Ni4AlGaSi2Ge4 in P1, 1 + 1 superlattice | PBEsol | enthalpy of formation -0.4 eV/atom